First-principles data

[r2SCAN] In2Cu5Ba (space group Immm): resistivity–mean free path product along the worst axis = 17.0 ×10⁻¹⁶ Ω m²
[r2SCAN] Ba3Pd7Sn2 (space group R-3m): resistivity–mean free path product along the worst axis = 33.1 ×10⁻¹⁶ Ω m²
[r2SCAN] Zn2PdCa8 (space group C2/m): resistivity–mean free path product along the worst axis = 25.4 ×10⁻¹⁶ Ω m², spin polarization of the current = -8 %
[r2SCAN] EuMgNi2Ge2 (space group P-3m1): resistivity–mean free path product along the worst axis = 33.1 ×10⁻¹⁶ Ω m²